With DFT (LDA), we obtain for a (100) slab of Ag₃Sn (roughly 7 Å in thickness, outermost Ag sites occupied by Cu) a work function of 4.7 eV.
With DFT (LDA), we obtain for cubic IrInBi(110) in F4̄3m, no. 216 (11.4 Å thick) a work function of 4.6 eV.
With DFT-PBEsol, we obtain for the (101̄0) face of hexagonal molybdenum mononitride (MoN) in P6₃/mmc, no. 194 (12.3 Å thick) a work function of 4.9 eV. In the lab, MoN (phase not stated) shows a work function of 5.33 eV (capacitor top electrode material).
With DFT-PBEsol, we obtain for the (110) surface of IrCoAl2 in Fm-3m (12.4 Å film) a work function of 5.0 eV.
Calculations on a (100) slab of K₅Ba₂Sb₃ (film thickness ~9 Å, plane indexed on the ordered lattice, Rb replacing the outermost K atoms) with DFT-PBEsol yield a work function of 2.4 eV.
With DFT-PBEsol, we obtain for a (100) slab of tin (Sn) (around 9 Å in thickness) a work function of 4.2 eV.
With DFT-PBE, we obtain for tetragonal NaMnP(100) in P4/nmm, no. 129 (7.4 Å thick) a work function of 3.3 eV.
With r2SCAN+D3(BJ), we obtain for a neutral Sb-on-Cd antisite in a sheet of Cd2SbPS6 (30-atom cell) (remark: doubtful) a work function of 4.7 eV.
Calculations on orthorhombic WSiGe(010) in Pmmn, no. 59 (8.1 Å thick) with DFT-r2SCAN yield a work function of 4.6 eV.
With DFT-r2SCAN, we obtain for the (110) surface of B33 ZrNi in Cmcm (9.3 Å film) a work function of 2.9 eV.
Calculations on the (11-20) surface of PdTeSe in P3m1 (5.9 Å film) with DFT-r2SCAN yield a work function of 5.1 eV.
With DFT-PBE, we obtain for orthorhombic TiTaAgAl₃(010) in Amm2, no. 38 (4.0 Å thick) a work function of 4.0 eV.